With r2SCAN, we obtain for the point defect Co_Sn in rock-salt SnSe (space group Fm-3m) (6.25% Co doping) a maximum local spin moment of 2.398 μ_B.
With LDA, we obtain for β-CrRbCl3 (100) (d_slab = 12.0 Å) (remark: not the ground state) a maximum local spin moment of 3.688 μ_B.
Calculations on GaVO3 (10-10) (space group P63/mmc) (d_slab = 5.5 Å) with HSE06 yield a maximum local spin moment of 1.616 μ_B.
Calculations on a two-dimensional (2D) nanosheet of Sn2MnO2Cl2 with r²SCAN+rVV10 yield a maximum local spin moment of 4.298 μ_B.
With HSE06, we obtain for the (010) surface of Pd2Ni (space group Immm) (9.2 Å film) (remark: doubtful: the cells may be in different spin or electronic states, so their differences needn't come from the stated change) a maximum local spin moment of 1.538 μ_B.
With PBEsol, we obtain for Cs2NaFeBr6 (space group I4/mmm) (remark: not the ground state) a maximum local spin moment of 3.839 μ_B.
Calculations on AlMoSr4O8 (space group Cmmm) with r²SCAN+D3(BJ) (remark: doubtful: differences from other cells or methods may come from unequal k-meshes, smearings or other settings) yield a maximum local spin moment of 0.588 μ_B.
Calculations on PbCuF6 (space group R-3) with HSE06 yield a maximum local spin moment of 0.875 μ_B.